Within rev-vdW-DF2, TaNbN2 (Imm2) (remark: doubtful: it includes the strain energy of another functional's geometry) is found to have an energy relative to the P-6m2 order with 25% unlike pairs of 2.153 meV/atom. Ta<sub>2</sub>AsP (Pmm2) was studied in PET-OMAD-S (machine-learned potential), where its energy relative to the P-6m2 order with 25% unlike pairs equals 7.135 meV/atom. HfWN<sub>2</sub> (Ama2) was studied in GGA-PBEsol (remark: doubtful: it includes the strain energy of another functional's geometry), where its energy relative to the P-6m2 order with 25% unlike pairs equals -72.31 meV/atom.